At the r²SCAN+rVV10 level, BaTeS$_{2}$ (space group Imm2, no. 44) shows an energy above hull of 62 meV/atom, a cohesive energy of 3.95 eV/atom, a density of 4.49 g/cm³ and a formation energy with spin-orbit coupling of -1.229 eV/atom.